With PBEsol on HSE06 geometries, we obtain for an In monovacancy (V<sub>In</sub>) in bixbyite In<sub>2</sub>O<sub>3</sub> (#206) (charge -2, spin 1/2, on the In site with 6 O at a mean 2.19 Å, about C1 symmetry, nucleus: In with 6 O at 2.11 to 2.24 Å, 2.23 Å from the atom with the most spin) (remark: this charge is never the stable one; the isotropic part lacks core polarization) an isotropic hyperfine coupling constant a<sub>iso</sub> for ¹¹⁵In of -124 MHz and a b(¹¹⁵In) (A∥ = a + 2b) of 0.72 MHz. Calculations on a vacancy of Zn next to a vacancy of Zn in InGaZnO4 (P2/m) (Ga and Zn ordered in rows, charge -1, spin 1/2, about C1 symmetry, nucleus: In with 6 O at 2.08 to 2.27 Å, 2.27 Å from the atom with the most spin) with DFT-HSE06 (remark: the isotropic part lacks core polarization) yield an isotropic hyperfine coupling constant a<sub>iso</sub> for ¹¹⁵In of -47.4 MHz and a b(¹¹⁵In) (A∥ = a + 2b) of 2.27 MHz.